When [Cd(C6H5O2)(H2O)4]⁺(aq) (distorted octahedral, singlet, ligand bound by 1 phenolic O and 1 phenolic OH, protonated at coordinated phenolic O; ligand, in any protonation state: catecholate) is calculated with B3LYP-D4/C-PCM with no outer waters, the highest harmonic vibrational frequency is 3828 cm-1.
We ran B3LYP-D4/C-PCM with no outer waters on aqueous [Cr(C5H7O2)(OH)(H2O)3]⁺ (octahedral, quartet, ligand bound by 2 carbonyl O; ligand, in any protonation state: acetylacetonate) and found that its highest harmonic vibrational frequency is 3813 cm-1.
When [Co(NO3)(OH)(H2O)4]⁺(aq) (octahedral, singlet, ligand bound by 1 O; ligand, in any protonation state: nitrate) is calculated with B3LYP-D4/C-PCM with no outer waters (remark: a closed shell was kept, though an open one is lower), the highest harmonic vibrational frequency is 3776 cm-1.
We ran B3LYP-D4/C-PCM with no outer waters on aqueous [Ge(C6H4O2)(H2O)] (trigonal pyramidal, singlet, ligand bound by 2 phenolic O; ligand, in any protonation state: catecholate) and found that its highest harmonic vibrational frequency is 3798 cm-1.